DFT results

Calculations on N(O) in barium zirconium titanium oxide (Ba₂ZrTiO₆) (space group Fm3̄m, #225) (doped with 8.33% nitrogen) with DFT-PBE yield an a of 8.294 angstrom, an average nearest-neighbor distance at the 2-coordinate dopant site of 2.108 angstrom and a relative change in mean atomic volume of 1.220 %. Calculations on Pt substituting for Ni in NbNiSi (space group F-43m) (1 in 8) with DFT-PBEsol yield an a of 5.656 angstrom, an average nearest-neighbor distance at the 8-coordinate dopant site of 2.579 angstrom and a relative change in mean atomic volume of 2.232 %. Calculations on a (111) film of Sc3In (about 8 Å thick) with DFT-PBEsol yield a D(E) averaged from about 0.2 eV below to about 0.2 eV above EF of 1.644 states/eV per atom. Calculations on P substituting for O (site 4 of 6) in CdZn5O6 (space group P3m1) (4.17% P) with DFT-PBE yield a calculated energy gap between occupied and unoccupied states of 0.000 eV. With DFT-PBE, we obtain for Ge substituting for Si in FeB-type TiSi (space group Pnma) (25% Ge) an a of 6.587 angstrom, a b of 3.677 angstrom, a cell length c of 5.040 angstrom, an average nearest-neighbor distance at the 9-coordinate dopant site of 2.629 angstrom and a relative change in mean atomic volume of 2.106 %. Calculations on a (0001) slab of ilmenite magnesium metatitanate (d_slab = 9.2 Å) with r2SCAN+rVV10 yield an E_vac − E_VBM of 6.0 eV. Calculations on AlGa₃In₂As₅P (space group P1, #1) with DFT-PBE yield a mean atomic volume of 25 Å3/atom. With DFT-PBE, we obtain for fcc nickel an a of 3.517 angstrom, a theoretical density of 8.960 g/cm3, an average nearest-neighbor distance ⟨dNN⟩ of 2.487 angstrom and a separation of the closest pair of atoms of 2.487 angstrom. Experiment gives it a = 3.524 Å (fcc) and a density of 8.8 g/cm³ (fcc, 293 K). With DFT-PBEsol, we obtain for the (001) surface of B20 NiSi (space group P213) (6.7 Å film) (remark: doubtful: the average over energy may be far from the value at the Fermi level itself, and can even change the other way) a D(E) averaged from about 0.2 eV below to about 0.2 eV above EF of 0.373 states/eV per atom. Calculations on a 2D sheet of MoW₂TeS₂Se₃ with SevenNet-0 (machine-learned potential) yield a mixing energy relative to isostructural W₂MoS₃Se₃ and W₂MoTe₃Se₃ sheets of 1.464 meV atom⁻¹. With DFT-PBE, we obtain for a (112̄0) slab of lithium silver copper antimonide (Li₄AgCuSb₂) (space group R3m, #160) (d_slab = 9.2 Å) a CBM depth below vacuum of 3.2 eV. With DFT-PBEsol, we obtain for A15 triniobium aluminide (space group Pm3̄n, #223) a D(E) averaged from about 0.4 eV below to about 0.4 eV above EF of 1.279 states/eV per atom. Calculations on the (101) surface of RuCuAl4 (space group P4/mmm) (13.4 Å film) with DFT-PBEsol yield a surface formation energy of 1.3 J m-2. With DFT-HSE06, we obtain for a 2D sheet of bismuth trisulfide a calculated largest energy gap near the Fermi level of 1.733 eV and a calculated energy gap between occupied and unoccupied states of 1.733 eV. Calculations on V(In)⁰ in copper indium scandium oxide (Cu₂InScO₄) (space group P3̄m1, #164) (32-atom cell, μi = μi(pure element)) with SevenNet-l3i5 (machine-learned potential) yield a formation enthalpy of 5.6 eV. Calculations on V(Sn)⁰ in half-Heusler SnMnAu (24-atom cell, μi = μi(pure element)) with MACE-MPA-0 (machine-learned potential) yield a formation enthalpy of 1.7 eV. Calculations on the (11-20) surface of CuPt-ordered InAlP2 (space group R3m) (4.0 Å film) with DFT-PBEsol yield a surface formation energy of 0.7 J m-2. With DFT-PBE, we obtain for vanadium replacing molybdenum in tin molybdenum sulfide (SnMoS₄) (space group P6̄m2, #187) (1/4 substitution) a calculated energy gap between occupied and unoccupied states of 0.000 eV. With DFT-r2SCAN, we obtain for Au(Pt) (next to 4 Bi, 3 Lu and 1 Sc) in LuScPt₂Bi₂ intermetallic (space group R3m, #160) (1/8 substitution) an energy of substitution of 1.6 eV. With LAK, we obtain for Pb(As) in strontium indium aluminum arsenide (SrInAl₂As) (space group P3m1, #156) (1/6 substitution) a D(E) averaged from about 0.4 eV below to about 0.4 eV above EF of 0.286 states/eV per atom. Calculations on the (10-10) surface of CaMgS2 (space group R-3m) (6.7 Å film) with DFT-r2SCAN yield a calculated Eg^dir of 2.314 eV. Calculations on a neutral O interstitial in C (space group I41/amd) (under -1% of biaxial strain in the (001) plane, 32-atom cell, from the pure elements) with DFT-PBEsol yield a formation enthalpy of 8.0 eV. Calculations on titanium zirconium sulfide (TiZrS₄) (space group P3̄m1, #164) with DFT (LDA) yield a calculated energy gap between occupied and unoccupied states of 0.000 eV. Calculations on the (100) surface of AgAl5 (space group C2/m) (21.2 Å film) with DFT-PBE yield a surface formation energy of 0.8 J m-2.